{"formula": "clean W(100)", "case": "one impact of a neutral 15 eV He atom, incident along the normal, on a line that passes 1.18 Å from W at the top and 1.37 Å from W 1.5 Å below the top, slab at 0 K, at the moment of the greatest force on the projectile", "xc": "r2SCAN molecular dynamics", "remark": "one trajectory, not a mean", "F_projectile [eV/Å]": 23.2, "rNN(projectile–W) [Å]": 1.26, "projectile depth below the topmost host atom (negative if above) [Å]": 1.90, "Ek(projectile) [eV]": 3.36}
{"formula": "clean Mo(110)", "case": "one impact of a neutral 25 eV F atom, incident along the normal, on a line that passes 0.87 Å from Mo at the top and 0.84 Å from Mo 2.1 Å below the top, slab at 0 K, at the moment of the greatest force on the projectile", "xc": "r2SCAN molecular dynamics", "remark": "one trajectory, not a mean", "F_projectile [eV/Å]": 71.4, "rNN(projectile–Mo) [Å]": 1.29, "projectile depth below the topmost host atom (negative if above) [Å]": -0.86, "Ek(projectile) [eV]": 13.06}
{"formula": "graphite(0001) surface", "case": "one impact of a neutral 14 eV Ar atom, θi = 60° from the normal, impact parameters b1 = 1.80 Å and b2 = 0.95 Å (both top-layer C), Ts = 0 K, at F_max on the projectile", "xc": "r2SCAN molecular dynamics", "remark": "one trajectory, not a mean", "F_projectile [eV/Å]": 7.6, "rNN(projectile–C) [Å]": 2.22, "projectile depth below the topmost host atom (negative if above) [Å]": -1.91, "Ek(projectile) [eV]": 9.98}
{"formula": "Si(100)-(2×1), with one F on each dimer atom", "case": "one impact of a neutral 25 eV Ar atom, incident along the normal, on a line that passes 1.31 Å from Si 2.5 Å below the top and 0.63 Å from Si 3.9 Å below the top, slab at 0 K, at the moment of the greatest force on the projectile", "xc": "r2SCAN molecular dynamics", "remark": "one trajectory, not a mean", "F_projectile [eV/Å]": 16.1, "rNN(projectile–Si) [Å]": 1.79, "projectile depth below the topmost host atom (negative if above) [Å]": 1.44, "Ek(projectile) [eV]": 12.63}
{"formula": "bare Pt(111)", "case": "one impact of a neutral 6.8 eV Xe atom, incident at 45° from the normal, on a line that passes 0.88 Å from Pt at the top and 1.29 Å from Pt at the top, slab at 0 K, at the moment of the greatest force on the projectile", "xc": "r2SCAN molecular dynamics", "remark": "one trajectory, not a mean", "F_projectile [eV/Å]": 12.9, "rNN(projectile–Pt) [Å]": 2.14, "projectile depth below the topmost host atom (negative if above) [Å]": -1.86, "Ek(projectile) [eV]": 2.59}
{"formula": "clean m-HfO₂(1̄11)", "case": "one impact of a neutral 5 eV O atom, incident along the normal, on a line that passes 0.80 Å from O 1.2 Å below the top and 1.59 Å from Hf 1.2 Å below the top, slab at 0 K, at the moment of the greatest force on the projectile", "xc": "r2SCAN molecular dynamics", "remark": "one trajectory, not a mean", "F_projectile [eV/Å]": 17.3, "rNN(projectile–O) [Å]": 1.22, "projectile depth below the topmost host atom (negative if above) [Å]": 0.46}
{"formula": "bare Cu(111)", "case": "one impact of a neutral 25 eV Ar atom, incident along the normal, aimed at a point 0.1 Å from the middle of the widest gap between the top atoms, on a line that passes 1.36 Å from Cu at the top and 1.47 Å from Cu at the top, slab at 0 K, at the moment of the greatest force on the projectile", "xc": "r2SCAN molecular dynamics", "remark": "one trajectory, not a mean", "F_projectile [eV/Å]": 24.1, "rNN(projectile–Cu) [Å]": 1.64, "projectile depth below the topmost host atom (negative if above) [Å]": -0.76, "Ek(projectile) [eV]": 9.92}
{"formula": "Cl-terminated Si₀.₅Ge₀.₅(100)-(2×1) (one Cl per dimer atom)", "case": "one impact of a neutral 50 eV Ar atom, incident along the normal, aimed at a point 0.1 Å from the middle of the widest gap between the top atoms, on a line that passes 1.85 Å from Ge 1.2 Å below the top and 0.23 Å from Ge 2.5 Å below the top, slab at 0 K, at the moment of the greatest force on the projectile", "xc": "r2SCAN molecular dynamics", "remark": "one trajectory, not a mean", "F_projectile [eV/Å]": 105.3, "rNN(projectile–Ge) [Å]": 1.35, "Ek(projectile) [eV]": 6.62}
{"formula": "monolayer of MoS2", "case": "one impact of a neutral 5 eV Cl atom, incident along the normal, aimed at a point 0.1 Å from the highest Mo atom, on a line that passes 1.77 Å from S at the top and 1.80 Å from S at the top, slab at 0 K, at the moment of the greatest force on the projectile", "xc": "r2SCAN molecular dynamics", "remark": "one trajectory, not a mean", "F_projectile [eV/Å]": 7.9, "rNN(projectile–S) [Å]": 2.08, "projectile depth below the topmost host atom (negative if above) [Å]": -1.17, "Ek(projectile) [eV]": 0.74}